DFT results

Rh3Nb2Ta [P4/mmm], neutral interstitial O atom, relative to the pure elements, supercell of 24 atoms by PBEsol => E_form -2.42 eV
Zn2Hg2SeTe3 [P3m1] by WC => computed E_gap 0.00 eV